{"compound": "double perovskite ReFeSr2O6(100)", "space_group": "I4/m", "system": "8.3 Å slab", "method": "PBEsol", "remark": "doubtful", "surface energy [J m⁻²]": 1.16}
{"compound": "ZnAgYLa(110)", "space_group": "F-43m", "system": "10.3 Å slab", "method": "r2SCAN", "surface energy [J m⁻²]": 0.93}
{"compound": "RuTi2(001)", "space_group": "Cmcm", "system": "11.0 Å slab", "method": "r2SCAN", "surface energy [J m⁻²]": 2.38}
{"compound": "Fr2NaAlCl6", "space_group": "Fm-3m", "system": "(110) surface, 7.3 Å film", "method": "PET-MAD-S 1.6 (machine-learned potential)", "surface energy [J m⁻²]": 0.27}
{"compound": "FeCo7", "space_group": "P-6m2", "system": "(11-20) surface, 6.1 Å film", "method": "r2SCAN", "remark": "doubtful: the cells may differ in a second way, such as a distortion that only some of them made, so their differences needn't come from the stated change", "surface energy [J m⁻²]": 2.33}
{"compound": "LiMgPdSn-type SnCoFeTi(110)", "system": "8.5 Å slab", "method": "r2SCAN", "remark": "doubtful", "surface energy [J m⁻²]": 1.64}
{"compound": "InAgSe2(11-20)", "space_group": "P3m1", "system": "6.4 Å slab", "method": "PET-OMat-S (machine-learned potential)", "surface energy [J m⁻²]": 0.18}
{"compound": "ordered Ga0.25Al0.75P0.5As0.5(11-20)", "space_group": "P3m1", "system": "9.8 Å slab", "method": "PBEsol+D3", "remark": "doubtful: it includes the strain energy of another functional's geometry", "surface energy [J m⁻²]": 0.93}